Computed values

ωB97M-V//ωB97X-D3(BJ) run on the gas-phase dissociation SiMe3Et → SiMe2Et + CH3 (remark: not checked against measurements) finished: bond dissociation energy at 0 K = 4.02 eV
DD-PBE0 on HSE06 geometries run on hafnon (HfSiO₄), complex formed by H at an interstitial site and H at an interstitial site, charge -1, spin 1/2, about C2 symmetry, nucleus: O with 1 Si at 1.74 Å and 2 Hf at 2.10 to 2.11 Å, 2.1 Å from the atom with the most spin, mean of 2 alike (remark: this charge is never the stable one) finished: isotropic ¹⁷O hyperfine coupling a = 2.27 MHz, axial ¹⁷O hyperfine coupling b (A∥ = a + 2b) = -5.55 MHz, quadrupole coupling eQVzz/h of ¹⁷O = 2.86 MHz, net spin on the atom (in its Voronoi cell) = 0.029 electrons
r²SCAN run on WN (#221), Liᵢ migration finished: Bader charge of Li (in the lowest state) = 0.87 e, magnetic moment of Li (in the lowest state) = 0.0 μB, relaxation volume (in the lowest state) = 2.3 Å³, shortest Li-N distance (in the lowest state) = 2.04 Å
ωB97M-V/SMD//B3LYP-D4 with no outer waters run on aqueous ligand substitution [NbOF₄(H₂O)]⁻ + HF → [NbF₅(OH)]⁻ + H₂O (remark: not checked against measurements, and ωB97M-V/SMD's mean absolute error on binding constants is 8.1 log units) finished: log10 of the equilibrium constant at 25 °C = 2.6, standard Gibbs energy of reaction at 25 °C = -15.1 kJ/mol
HSE06//r²SCAN+rVV10 run on OH-terminated amorphous HfO₂ (6.7 nm⁻² initially) after OH-to-Br exchange of 5.0 nm⁻², removal of one surface atom as HfBr4(g), 1.20 nm² surface cell (remark: not checked against measurements; a rebuilt layer, which a real surface needn't reach; an upper bound; one patch of a glass that a learned potential made) finished: removal energy (at the easiest site found, with any ligands taken from the surface) = 5.63 eV
r²SCAN run on Ir (Fm-3m), under a constant hydrostatic pressure of 4 GPa, in shear on (111) along [11-2], other stresses relaxed, stress and strain counted from the hydrostatic state (remark: past the first instability in r2SCAN) finished: strain enthalpy (at 12.2% shear strain) = 124.8 meV/atom, strain enthalpy (at 14% shear strain) = 156.2 meV/atom, strain enthalpy (at 15.1% shear strain) = 176.9 meV/atom, strain enthalpy (at 17.5% shear strain) = 219.3 meV/atom
LAK + defect scattering theory run on CoSi (P213), Sn on Co's site (remark: not checked against measurements; only the initial slope, as a whole at.% may add far less; may not be converged with the cell's size) finished: residual resistivity in the dilute limit = 3620 μΩ cm per at.%
rev-vdW-DF2 run on the reaction NH3* + F* → NH2* + HF* on Si-terminated TaSi2(10-12) (remark: the saddle is mainly another motion than the bond's breaking) finished: N-H distance in the transition state (breaking bond) = 1.59 Å, H-F distance in the transition state (forming bond) = 1.00 Å, magnitude of the transition state's imaginary frequency (rigid slab) = 49 cm-1, net Bader charge on the adsorbate in the transition state = -0.80 e, zero-point correction to the forward barrier = -0.09 eV
rev-vdW-DF2 run on uncovered (0001) face of ruthenium, band of the C-H stretch of CH3 bonded to Ru and Si (the 3rd highest in wavenumber of 3 such; one mode per cell) at the reacting site before the step Cl* + SiMe3* → SiMe3Cl (earlier: SiMe3Cl dissociates at its bond to Cl), cell area 1.0 nm² finished: mean length of the stretching bonds = 1.138 Å
HSE run on polar orthorhombic HfO₂ containing Sn on 6.25% of cation sites and uncompensated V_O on 3.12% of O sites, σ = 0, single SQS configuration, Hf₃₀Sn₂O₆₂ (remark: not checked against measurements) finished: calculated band gap (counting any defect levels) = 3.59 eV
DD-r²SCAN run on AlN, vacancy on the Al sublattice, total magnetic moment 1 μB for q = -2 and 0 μB for q = -3, metastable configuration at q = -2 finished: transition level above valence band (-2/-3) = 3.38 eV, transition level below conduction band (-2/-3) = 3.26 eV
ωB97X-D3(BJ) run on gaseous Sn(iPr)(NMe2)3⁺, doublet, cation of: tris(dimethylamido)(isopropyl)tin finished: Hirshfeld charge on the Sn atom = 0.65 e, Hirshfeld charge on the isopropyl ligand = 0.07 e, least positive Hirshfeld charge on one dimethylamido ligand = -0.07 e, most positive Hirshfeld charge on one dimethylamido ligand = 0.40 e, Hirshfeld spin population on the Sn atom = 0.02, Hirshfeld spin population on the isopropyl ligand = 0.00